## GeO$_2$ (germanium oxide) in Cc, monoclinic
DFT-LDA results
remark: doubtful
hole conductivity effective mass (directional harmonic mean): 4.973 m_e

## ZrSiO4 in P21/c
r²SCAN results
remark: doubtful
hole conductivity effective mass (directional harmonic mean): 2.249 m_e

## cubic cesium lead trichloride in Pm-3m, cubic
GGA-PBE results
hole conductivity effective mass (directional harmonic mean): 0.217 m_e

## MnO$_6$Se$_2$ in P2$_1$/c, monoclinic, +1.5% [001] uniaxial strain
LAK results
hole conductivity effective mass (directional harmonic mean): 2.913 m_e
highest spin moment of any atom: 2.892 μB